Calculations on holes in PtAsP (P213) with r2SCAN + SOC (remark: The undoped crystal's own electrons and holes change the coefficient by 10 μV/K or more up to 10¹⁸ per cm³ at 900 K, and the second set's often at heavier doping and lower temperature too. Those values hang on the gap, and on giving electrons and holes the same relaxation time. r2SCAN usually makes a gap too narrow. HSE06 gives these bands a gap of 1.10 eV) yield a S at carrier concentration 1e+18 cm⁻³ and T = 900 K of 397 μV K⁻¹, a S at carrier concentration 1e+19 cm⁻³ and T = 900 K of 471 μV K⁻¹, a S at carrier concentration 1e+20 cm⁻³ and T = 900 K of 284 μV K⁻¹ and a S at carrier concentration 1e+21 cm⁻³ and T = 900 K of 115 μV K⁻¹.

With r2SCAN + SOC, we obtain for n-type conduction in ordered Mg0.5Hg0.5Se (R3m) (remark: The undoped crystal's own electrons and holes change the coefficient by 10 μV/K or more up to 10¹⁸ per cm³ at 900 K, and the second set's often at heavier doping and lower temperature too. Those values hang on the gap, and on giving electrons and holes the same relaxation time. r2SCAN usually makes a gap too narrow. HSE06 gives these bands a gap of 1.00 eV) a S at carrier concentration 1e+18 cm⁻³ and T = 900 K of -291 μV K⁻¹ and a S at carrier concentration 1e+19 cm⁻³ and T = 900 K of -163 μV K⁻¹.

Calculations on hole carriers in BaSrZrSnO6 (F-43m) with HSE06 + SOC yield a S at carrier concentration 1e+18 cm⁻³ and T = 900 K of 836 μV K⁻¹, a S at carrier concentration 1e+19 cm⁻³ and T = 900 K of 638 μV K⁻¹, a S at carrier concentration 1e+20 cm⁻³ and T = 900 K of 439 μV K⁻¹ and a S at carrier concentration 1e+21 cm⁻³ and T = 900 K of 241 μV K⁻¹.

Calculations on hole carriers in scotlandite (PbSO3) with HSE06 + SOC yield a S at carrier concentration 1e+18 cm⁻³ and T = 900 K of 716 μV K⁻¹, a S at carrier concentration 1e+19 cm⁻³ and T = 900 K of 518 μV K⁻¹, a S at carrier concentration 1e+20 cm⁻³ and T = 900 K of 321 μV K⁻¹ and a S at carrier concentration 1e+21 cm⁻³ and T = 900 K of 137 μV K⁻¹.

Calculations on hole carriers in Sb2OSe2 (C2/m) with r2SCAN + SOC (remark: The undoped crystal's own electrons and holes change the coefficient by 10 μV/K or more up to 10¹⁹ per cm³ at 900 K, and the second set's often at heavier doping and lower temperature too. Those values, of which some even have their sign reversed, hang on the gap, and on giving electrons and holes the same relaxation time. r2SCAN usually makes a gap too narrow. HSE06 gives these bands a gap of 1.35 eV) yield a S at carrier concentration 1e+18 cm⁻³ and T = 900 K of -125 μV K⁻¹, a S at carrier concentration 1e+19 cm⁻³ and T = 900 K of 560 μV K⁻¹, a S at carrier concentration 1e+20 cm⁻³ and T = 900 K of 397 μV K⁻¹ and a S at carrier concentration 1e+21 cm⁻³ and T = 900 K of 200 μV K⁻¹.

Calculations on n-type conduction in BaCaSiS4 (P21/m) with r2SCAN + SOC yield a S at carrier concentration 1e+18 cm⁻³ and T = 900 K of -619 μV K⁻¹, a S at carrier concentration 1e+19 cm⁻³ and T = 900 K of -422 μV K⁻¹, a S at carrier concentration 1e+20 cm⁻³ and T = 900 K of -230 μV K⁻¹ and a S at carrier concentration 1e+21 cm⁻³ and T = 900 K of -79 μV K⁻¹.

Calculations on hole carriers in AgPSe3 (C2/m) with r2SCAN + SOC (remark: The undoped crystal's own electrons and holes change the coefficient by 10 μV/K or more up to 10¹⁹ per cm³ at 900 K, and the second set's often at heavier doping and lower temperature too. Those values hang on the gap, and on giving electrons and holes the same relaxation time. r2SCAN usually makes a gap too narrow. HSE06 gives these bands a gap of 1.53 eV) yield a S at carrier concentration 1e+18 cm⁻³ and T = 900 K of 298 μV K⁻¹, a S at carrier concentration 1e+19 cm⁻³ and T = 900 K of 548 μV K⁻¹, a S at carrier concentration 1e+20 cm⁻³ and T = 900 K of 365 μV K⁻¹ and a S at carrier concentration 1e+21 cm⁻³ and T = 900 K of 174 μV K⁻¹.

Calculations on hole carriers in SnSe2 (R-3m) with r2SCAN + SOC (remark: The undoped crystal's own electrons and holes change the coefficient by 10 μV/K or more up to 10¹⁹ per cm³ at 600 K and up to 10²⁰ at 900 K, and the second set's often at heavier doping and lower temperature too. Those values, of which some even have their sign reversed, hang on the gap, and on giving electrons and holes the same relaxation time. r2SCAN usually makes a gap too narrow. HSE06 gives these bands a gap of 0.95 eV) yield a S at carrier concentration 1e+18 cm⁻³ and T = 900 K of -131 μV K⁻¹, a S at carrier concentration 1e+19 cm⁻³ and T = 900 K of 59 μV K⁻¹, a S at carrier concentration 1e+20 cm⁻³ and T = 900 K of 408 μV K⁻¹ and a S at carrier concentration 1e+21 cm⁻³ and T = 900 K of 236 μV K⁻¹.

Calculations on hole carriers in Li2PbO3 (C2/c) with r2SCAN + SOC yield a S at carrier concentration 1e+18 cm⁻³ and T = 900 K of 899 μV K⁻¹, a S at carrier concentration 1e+19 cm⁻³ and T = 900 K of 701 μV K⁻¹, a S at carrier concentration 1e+20 cm⁻³ and T = 900 K of 503 μV K⁻¹ and a S at carrier concentration 1e+21 cm⁻³ and T = 900 K of 304 μV K⁻¹.

With HSE06 + SOC, we obtain for n-type conduction in α-BaHf(PO4)2 a S at carrier concentration 1e+18 cm⁻³ and T = 900 K of -727 μV K⁻¹, a S at carrier concentration 1e+19 cm⁻³ and T = 900 K of -529 μV K⁻¹, a S at carrier concentration 1e+20 cm⁻³ and T = 900 K of -332 μV K⁻¹ and a S at carrier concentration 1e+21 cm⁻³ and T = 900 K of -145 μV K⁻¹.

With r2SCAN + SOC, we obtain for n-type conduction in alpha-Ge3N4 a S at carrier concentration 1e+18 cm⁻³ and T = 900 K of -466 μV K⁻¹, a S at carrier concentration 1e+19 cm⁻³ and T = 900 K of -272 μV K⁻¹ and a S at carrier concentration 1e+20 cm⁻³ and T = 900 K of -107 μV K⁻¹.

Calculations on holes in Bi4Ti3O12 (Pc) with HSE06 + SOC yield a S at carrier concentration 1e+18 cm⁻³ and T = 900 K of 785 μV K⁻¹, a S at carrier concentration 1e+19 cm⁻³ and T = 900 K of 587 μV K⁻¹, a S at carrier concentration 1e+20 cm⁻³ and T = 900 K of 388 μV K⁻¹ and a S at carrier concentration 1e+21 cm⁻³ and T = 900 K of 190 μV K⁻¹.

With r2SCAN + SOC, we obtain for hole carriers in NaIn (Fd-3m) (remark: The undoped crystal's own electrons and holes change the coefficient by 10 μV/K or more up to 10²¹ per cm³ at 300 K, up to 10²¹ at 600 K and up to 10²¹ at 900 K, and the second set's often at heavier doping and lower temperature too. Those values, of which some even have their sign reversed, hang on the overlap, and on giving electrons and holes the same relaxation time. r2SCAN can close a real gap. HSE06 gives these bands no gap) a S at carrier concentration 1e+18 cm⁻³ and T = 900 K of -33 μV K⁻¹, a S at carrier concentration 1e+19 cm⁻³ and T = 900 K of -32 μV K⁻¹, a S at carrier concentration 1e+20 cm⁻³ and T = 900 K of -29 μV K⁻¹ and a S at carrier concentration 1e+21 cm⁻³ and T = 900 K of 12 μV K⁻¹.

With r2SCAN + SOC, we obtain for hole carriers in Y3Ag3TiS8 (R-3m) (remark: The undoped crystal's own electrons and holes change the coefficient by 10 μV/K or more up to 10¹⁹ per cm³ at 900 K, and the second set's often at heavier doping and lower temperature too. Those values hang on the gap, and on giving electrons and holes the same relaxation time. r2SCAN usually makes a gap too narrow. HSE06 gives these bands a gap of 1.70 eV) a S at carrier concentration 1e+18 cm⁻³ and T = 900 K of 466 μV K⁻¹, a S at carrier concentration 1e+19 cm⁻³ and T = 900 K of 504 μV K⁻¹, a S at carrier concentration 1e+20 cm⁻³ and T = 900 K of 335 μV K⁻¹ and a S at carrier concentration 1e+21 cm⁻³ and T = 900 K of 150 μV K⁻¹.

With HSE06 + SOC, we obtain for hole carriers in γ-Li3PS4 a S at carrier concentration 1e+18 cm⁻³ and T = 900 K of 791 μV K⁻¹, a S at carrier concentration 1e+19 cm⁻³ and T = 900 K of 592 μV K⁻¹, a S at carrier concentration 1e+20 cm⁻³ and T = 900 K of 396 μV K⁻¹ and a S at carrier concentration 1e+21 cm⁻³ and T = 900 K of 209 μV K⁻¹.

Calculations on holes in HfOS (P213) with HSE06 + SOC yield a S at carrier concentration 1e+18 cm⁻³ and T = 900 K of 704 μV K⁻¹, a S at carrier concentration 1e+19 cm⁻³ and T = 900 K of 506 μV K⁻¹, a S at carrier concentration 1e+20 cm⁻³ and T = 900 K of 312 μV K⁻¹ and a S at carrier concentration 1e+21 cm⁻³ and T = 900 K of 145 μV K⁻¹.